First-principles data

ULiO3 in R3c by DFT-r2SCAN => atomic volume 12.8 Å^3/atom
In2RhNd (130) in Cmcm by DFT-PBEsol => work function 3.89 eV
Y2TeS2 in Immm by G₀W₀@HSE06 with spin-orbit coupling => signed inversion gap at the G0W0 level (negative when bands are inverted) 3.57 eV, G₀W₀ margin of the topological class 3.57 eV
RuAsP in P2/m by DD-r2SCANH with spin-orbit coupling => energy by which the lowest direct gap exceeds the band gap with the DD-r2SCANH functional 0.68 eV
ZnSe2 (zinc diselenide) in P-421m by DFT-r2SCAN => K0 19 GPa
HfYN2 in R-3m by DFT-r2SCAN => net magnetic moment μ 0.00 μ_B/atom
SnSiO4 in I-4 by DFT-HSE06 => computed bandgap 5.16 eV
InNbO4 in P2/c by DFT-HSE06 => computed bandgap 4.81 eV
Zn5Se4S in I-4 by DFT-r2SCAN => net magnetic moment μ 0.00 μ_B/atom
Ga2Mn5B2 in Cmce by PBEsol+DMFT at 600 K with a fixed double counting, paramagnetic => gap in the paramagnetic DMFT spectral function 0.0 eV, largest unscreened (instantaneous) local moment along one axis within DMFT 2.55 μB, largest long-time local moment (z component, paramagnetic DMFT) 1.75 μB
SrCa2P2O8 in R-3m by DFT-r2SCAN => G-modulus 46 GPa, Young's modulus E 120 GPa
V5Ti (101) in C2/m by DFT-PBEsol => work function 3.78 eV
Nb6Mn3O11 in P-3m1 by DFT-r2SCAN => atomic volume 12.2 Å^3/atom
SrNiPdBi2 in P21/m, (10-1) surface, no spin by DFT-r2SCAN => surface energy σ 0.73 J/m2
SnHfO4 (11-1) in P2/c by DFT-r2SCAN => ionization energy 7.20 eV
CuZrSiAs in P4/nmm by derived from the RPA on the volume (on r2SCAN's orbitals) => mass density ρ within the random phase approximation (RPA) 6.62 g/cm^3
CaSr3Cl4F4 in P4mm by AFQMC on cohesion (with the RPA's size correction) => atomisation energy per atom calculated with AFQMC 4.88 eV atom⁻¹, correlation share of E_coh 23 %
Pt3Co4 in I4/mmm by DFT-r2SCAN => max. atomic moment 2.10 μB, magnetization 1.14 T, Fermi-level spin polarization magnitude 59 %, magnetic energy difference ΔE = E_other − EFM (lowest-energy other order) 6.7 meV per magnetic atom
HgAg2SiTe2S2 in C2 by DFT-r2SCAN => K0 43 GPa
monoclinic AlNbO4 in C2/m by DFT-r2SCAN => density 4.33 g/cm^3, decomposition energy (negative if stable) -27 meV atom⁻¹, cohesive energy 6.66 eV atom⁻¹
BiAcSe (114) in I4/mmm by r2SCAN+rVV10 => surface energy σ 0.86 J/m2
Ni3Co2Ca in Cmmm by r2SCAN+DMFT at 600 K with a fixed double counting => magnetic-ion PDOS normalized to the total DOS at the poorer DMFT gap edge (0 when the gap is absent or determined by a wide band) 0.00 %, mean persistent Co moment (DMFT) 0.74 μB
FeCuAl in P4/nmm by DFT-r2SCAN (remark: not an altermagnet) => degree of spin polarisation of a current flowing in the best direction 0.00 %, maximal altermagnetic spin-splitting energy 0.00 eV, average AM spin splitting 0.000 eV
Be2TeSe in I-42d by diffusion Monte Carlo on cohesion (with LDA's fixed nodes) => DMC atomization energy per atom 3.69 eV atom⁻¹